{"compound": "Ge₂SeTe", "space_group": "Pmc2₁", "system": "2D sheet, 2-layer slab", "method": "rev-vdW-DF2", "remark": "doubtful: the cells may differ in a second way, such as a distortion that only some of them made, so their differences needn't come from the stated change", "calculated smallest direct gap [eV]": 0.559}
{"compound": "SnSi₃CGe₃", "space_group": "Pmm2", "method": "OFR2", "density of states within about 0.4 eV of the Fermi level [states/eV per atom]": 0.142}
{"compound": "Pt4AgTe8", "space_group": "I-4m2", "system": "Se substituting for Te (4-fold site), 1 in 16", "method": "LAK", "remark": "doubtful: it includes the strain energy of another functional's geometry", "substitution energy [eV]": -0.02}
{"compound": "HfZr₂TiO₈", "space_group": "C2/m", "system": "fluorine replacing oxygen (next to 1 Hf and 2 Zr), 1/24 substitution", "method": "HSE06", "calculated widest gap near the Fermi level [eV]": 2.566, "calculated gap between filled and empty levels [eV]": 1.636, "net spin moment of the cell [μB]": 1, "largest spin moment on one atom [μB]": 0.767}
{"compound": "RbPO₃", "space_group": "P2₁/c", "system": "(100) facet, d_slab = 11.9 Å", "method": "HSE06", "calculated smallest direct gap [eV]": 6.405}
{"compound": "YbPd₃Pt₂", "space_group": "Cmmm", "method": "LAK", "density of states within about 0.4 eV of the Fermi level [states/eV per atom]": 0.697}
{"compound": "TiPd₃Zn₂", "space_group": "P4/mmm", "system": "(110) facet, d_slab = 8.1 Å", "method": "BEEF-vdW", "net magnetic moment [μB per atom]": 0.15}
{"compound": "chalcopyrite AgInS2", "space_group": "I-42d", "system": "Rh substituting for Ag, 1 in 8", "method": "PET-OMat-S (machine-learned potential)", "substitution energy [eV]": 1.46}
{"compound": "MgV₄AlC₂", "space_group": "P-6m2", "system": "thallium replacing aluminum, 1/4 substitution", "method": "r2SCAN", "lattice constant a [Å]": 2.940, "lattice constant c [Å]": 13.63, "mean distance from the doped site to its 12 nearest neighbours [Å]": 2.875, "change in volume per atom [%]": 1.950}
{"compound": "Hf₂Ta₂C₃", "space_group": "C2/m", "method": "r²SCAN+SOC", "formation energy [eV per atom]": -0.93}
{"compound": "IrRhZnAl", "space_group": "F-43m", "system": "(110) facet, d_slab = 6.3 Å", "method": "HSE06", "remark": "doubtful", "work function [eV]": 4.79}
{"compound": "B₂NP", "space_group": "Pmc2₁", "system": "(110) facet, d_slab = 10.0 Å", "method": "PBEsol", "calculated smallest direct gap [eV]": 1.201}
{"compound": "TiMoSi", "space_group": "Pnma", "method": "PBEsol", "formation energy [eV per atom]": -0.68}
{"compound": "Co₁₂Ni₃Pd", "space_group": "P-6m2", "method": "HSE06", "remark": "doubtful: the cells may be in different spin or electronic states, so their differences needn't come from the stated change", "net magnetic moment [μB per atom]": 1.54}
{"compound": "CaZn₂GaAl", "system": "slab model of the (100) surface, ~10 Å thick ({100} of the parent tetragonal lattice)", "method": "LDA", "work function [eV]": 3.77}
{"compound": "Cr₃C", "space_group": "Pnma", "system": "(010) facet, d_slab = 16.5 Å", "method": "v2-sregTM", "density of states within about 0.2 eV of the Fermi level [states/eV per atom]": 0.904}
{"compound": "Sc₄C₂SbTe", "space_group": "P-6m2", "method": "PET-MAD-S 1.6 (machine-learned potential)", "bulk modulus [GPa]": 95}
{"compound": "Ba₂ZnAl₂", "space_group": "Immm", "system": "(010) facet, d_slab = 10.3 Å", "method": "EV93", "density of states within about 0.2 eV of the Fermi level [states/eV per atom]": 0.978}
{"compound": "Sn₃Si₃N₈", "space_group": "C2", "system": "aluminum replacing silicon (site 2 of 2), 1/6 substitution", "method": "HSE06", "calculated widest gap near the Fermi level [eV]": 2.199, "calculated gap between filled and empty levels [eV]": 0.000, "net spin moment of the cell [μB]": 1, "largest spin moment on one atom [μB]": 0.147}
{"compound": "CoNi₂", "space_group": "P-3m1", "system": "(0001) facet, d_slab = 18.0 Å", "method": "PBEsol", "surface energy [J/m²]": 2.22}
{"compound": "EuGa", "space_group": "C2/m", "system": "(001) facet, d_slab = 10.5 Å", "method": "PBEsol", "surface energy [J/m²]": 0.77}
{"compound": "AuBi", "system": "slab model of the (001) surface, slab thickness of about 12 Å", "method": "r2SCAN", "work function [eV]": 4.53}
{"compound": "Ca5Au4Ge", "space_group": "P4/mmm", "system": "(101) surface, 10.4 Å film", "method": "SOGGA", "remark": "doubtful: it includes the strain energy of another functional's geometry", "surface energy [J/m²]": 1.00}
{"compound": "SrIn₂P₂", "space_group": "R-3m", "system": "(11-20) facet, d_slab = 6.1 Å", "method": "SOGGA", "remark": "doubtful: it includes the strain energy of another functional's geometry", "surface energy [J/m²]": 0.86}